| crystal | space group | functional | remark | energy of mixing from WSSe and WTeSe in the Pm structure [meV/atom] |
|---|---|---|---|---|
| W4TeS3Se4 | Pm | LDA | doubtful: it includes the strain energy of another functional's geometry | 4.169 |